Simulation summary

Mn2CoAl [F-43m], substitutional silicon on the aluminum site (Si(Al)), site fraction 1/8 by DFT-r2SCAN -> lattice constant a 5.901 angstrom, ⟨dNN⟩ (dopant site, 8-fold coordination) 2.499 angstrom, relative variation of the volume per atom -0.288 %
Ag4Al3 [I4mm] by DFT-r2SCAN -> lattice constant a 2.853 angstrom, unit-cell parameter c 28.61 angstrom
Zr3AlN [Cmcm], Ta substituting for Zr (14-fold site), 1 in 18 by DFT-r2SCAN -> lattice constant a 3.363 angstrom, cell parameter along the b axis 11.53 angstrom, unit-cell parameter c 8.916 angstrom, ⟨dNN⟩ (dopant site, 2-fold coordination) 2.221 angstrom, relative variation of the volume per atom -1.154 %
tantalum dihydride [Fm-3m] by DFT-r2SCAN -> lattice constant a 4.511 angstrom, calculated density 13.24 g/cm3, mean nearest-neighbor separation 1.953 angstrom, closest atom–atom distance 1.953 angstrom
ZrAgZnSn [Pmmm], substitutional germanium on the tin site (Ge(Sn)), site fraction 1/8 by DFT-r2SCAN -> lattice constant a 4.090 angstrom, cell parameter along the b axis 4.194 angstrom, unit-cell parameter c 4.402 angstrom, ⟨dNN⟩ (dopant site, 12-fold coordination) 2.957 angstrom, relative variation of the volume per atom -1.046 %
MnCo3Al2 [P-3m1], substitutional gallium on the aluminum site (Ga(Al)) (site 3 of 3), site fraction 1/12 by DFT-r2SCAN (remark: doubtful) -> lattice constant a 4.015 angstrom, unit-cell parameter c 9.854 angstrom, ⟨dNN⟩ (dopant site, 8-fold coordination) 2.455 angstrom, relative variation of the volume per atom 0.466 %
hexagonal GeSb4Te7 [P-3m1], Mg substituting for Sb (site 1 of 2), 1 in 16 by r²SCAN+rVV10 -> lattice constant a 4.249 angstrom, unit-cell parameter c 24.00 angstrom, ⟨dNN⟩ (dopant site, 6-fold coordination) 2.993 angstrom, relative variation of the volume per atom -1.526 %
V3SnO8 [P1] by DFT-HSE06 -> lattice constant a 3.776 angstrom, cell parameter along the b axis 6.440 angstrom, unit-cell parameter c 6.543 angstrom